DFT results

wurtzite GaN (space group P63mc), Pd on Ga's site, charge +1, spin 1, about C3v symmetry, nucleus: Ga with 4 N at 1.93 to 1.94 Å, 3.24 Å from the atom with the most spin, mean of 6 alike / HSE / ⁶⁹Ga quadrupolar coupling constant CQ 7.84 MHz / EFG asymmetry parameter η 0.60 / Voronoi spin population of the atom 0.005 electrons / local s-channel spin population (PAW-sphere projection) -0.002 electrons / Np↑ − Np↓ in the atom's PAW sphere -0.001 electrons / d-orbital spin population in the atom's PAW sphere 0.007 electrons